Simulation summary

Within r2SCAN, Sr2Cu5Al5 in Pmmm is found to have a worst-axis ρ<sub>0λ</sub> of 16.0 ×10⁻¹⁶ Ω m².
tetragonal Ti<sub>4</sub>CoNi in P4/mcc was studied in r2SCAN, where its worst-axis ρ<sub>0λ</sub> equals 27.0 ×10⁻¹⁶ Ω m².
Within r2SCAN, hexagonal LaPt<sub>3</sub>AuB in P6/mmm is found to have a worst-axis ρ<sub>0λ</sub> of 18.7 ×10⁻¹⁶ Ω m².
Within r2SCAN, orthorhombic ScFe<sub>2</sub>C<sub>2</sub> in Fddd is found to have a worst-axis ρ<sub>0λ</sub> of 20.9 ×10⁻¹⁶ Ω m² and a current spin polarisation P of 4 %.
orthorhombic LaFeSi<sub>2</sub> in Cmcm was studied in r2SCAN, where its worst-axis ρ<sub>0λ</sub> equals 49.5 ×10⁻¹⁶ Ω m².
rhombohedral BaSrNiGa in R3m was studied in r2SCAN+rVV10, where its worst-axis ρ<sub>0λ</sub> equals 45.4 ×10⁻¹⁶ Ω m².
SrNi2Zn in R-3m was studied in r2SCAN, where its worst-axis ρ<sub>0λ</sub> equals 31.5 ×10⁻¹⁶ Ω m².
Within r2SCAN, tetragonal BaZn<sub>2</sub>Ge<sub>2</sub> in P4/nmm is found to have a worst-axis ρ<sub>0λ</sub> of 65.5 ×10⁻¹⁶ Ω m².
La3Ag2In in P-3m1 was studied in r2SCAN, where its worst-axis ρ<sub>0λ</sub> equals 29.7 ×10⁻¹⁶ Ω m² and its current spin polarisation P equals -17 %.
orthorhombic ZrNi<sub>6</sub>Ga<sub>6</sub> in Immm was studied in r2SCAN, where its worst-axis ρ<sub>0λ</sub> equals 24.4 ×10⁻¹⁶ Ω m² and its current spin polarisation P equals -2 %.
Within r2SCAN, orthorhombic Sr<sub>2</sub>InGeS<sub>5</sub> in Cmc2<sub>1</sub> is found to have a worst-axis ρ<sub>0λ</sub> of 956 ×10⁻¹⁶ Ω m².
Cu4CrTe4 in I-42m was studied in r2SCAN, where its worst-axis ρ<sub>0λ</sub> equals 38.8 ×10⁻¹⁶ Ω m² and its current spin polarisation P equals 23 %.
CrTi2Te6 in C2/m was studied in r2SCAN+rVV10, where its worst-axis ρ<sub>0λ</sub> equals 89.6 ×10⁻¹⁶ Ω m².
Within r2SCAN, orthorhombic AgZn<sub>2</sub>Ga in Imm2 is found to have a worst-axis ρ<sub>0λ</sub> of 11.2 ×10⁻¹⁶ Ω m².
orthorhombic Ta<sub>2</sub>Rh<sub>5</sub>Ga in Pbam was studied in r2SCAN, where its worst-axis ρ<sub>0λ</sub> equals 88.4 ×10⁻¹⁶ Ω m².
AgNi2Se3 in P-3m1 was studied in r2SCAN, where its worst-axis ρ<sub>0λ</sub> equals 315 ×10⁻¹⁶ Ω m².
Within r2SCAN, CaZn4 in I4/mmm is found to have a worst-axis ρ<sub>0λ</sub> of 10.6 ×10⁻¹⁶ Ω m².
ZrPd3Zn2 in P-3m1 was studied in r2SCAN, where its worst-axis ρ<sub>0λ</sub> equals 21.2 ×10⁻¹⁶ Ω m².
Within r2SCAN, ZrAgB in R3m is found to have a worst-axis ρ<sub>0λ</sub> of 59.9 ×10⁻¹⁶ Ω m².
Within r2SCAN, Ru6ZnGa5 in Cmmm is found to have a worst-axis ρ<sub>0λ</sub> of 7.71 ×10⁻¹⁶ Ω m² and a current spin polarisation P of 3 %.
rhombohedral Sr<sub>3</sub>Ca<sub>2</sub>Al<sub>9</sub> in R-3m was studied in r2SCAN, where its worst-axis ρ<sub>0λ</sub> equals 85.1 ×10⁻¹⁶ Ω m².
monoclinic La<sub>2</sub>AuIn<sub>2</sub> in C2/m was studied in r2SCAN, where its worst-axis ρ<sub>0λ</sub> equals 47.6 ×10⁻¹⁶ Ω m².
Sr2Rh3Ir2B4 in Fmmm was studied in r2SCAN, where its worst-axis ρ<sub>0λ</sub> equals 23.5 ×10⁻¹⁶ Ω m².
Within r2SCAN, monoclinic Ca<sub>2</sub>ZnSi in P2<sub>1</sub>/m is found to have a worst-axis ρ<sub>0λ</sub> of 328 ×10⁻¹⁶ Ω m².
orthorhombic Ag<sub>2</sub>Au<sub>6</sub>Ga in Immm was studied in r2SCAN, where its worst-axis ρ<sub>0λ</sub> equals 19.5 ×10⁻¹⁶ Ω m².
Within r2SCAN, monoclinic Gd<sub>3</sub>Co<sub>2</sub>Ge<sub>4</sub> in C2/m is found to have a worst-axis ρ<sub>0λ</sub> of 55.1 ×10⁻¹⁶ Ω m².
tetragonal Co<sub>2</sub>RhSi<sub>2</sub> in P4/mbm was studied in r2SCAN, where its worst-axis ρ<sub>0λ</sub> equals 14.2 ×10⁻¹⁶ Ω m².
Within r2SCAN, triclinic Ag<sub>2</sub>Al<sub>3</sub> in P1 is found to have a worst-axis ρ<sub>0λ</sub> of 11.5 ×10⁻¹⁶ Ω m².
Zr2CrNi9 in P4/mmm was studied in r2SCAN, where its worst-axis ρ<sub>0λ</sub> equals 43.9 ×10⁻¹⁶ Ω m² and its current spin polarisation P equals -17 %.
Within r2SCAN, rhombohedral CaGeSi in R-3m is found to have a worst-axis ρ<sub>0λ</sub> of 74.7 ×10⁻¹⁶ Ω m².
La5YAg6 in Cmmm was studied in r2SCAN, where its worst-axis ρ<sub>0λ</sub> equals 17.0 ×10⁻¹⁶ Ω m².
monoclinic ordered InTe<sub>0.75</sub>Se<sub>0.25</sub> in P2/c was studied in r2SCAN+rVV10, where its worst-axis ρ<sub>0λ</sub> equals 15.1 ×10⁻¹⁶ Ω m².